DFT results

According to DFT-PBEsol, a neutral Bi vacancy (4-fold site) in KMg4Bi3 (P4/mmm) (32-atom cell, from the pure elements) (remark: doubtful) has an energy of formation of 1.99 eV.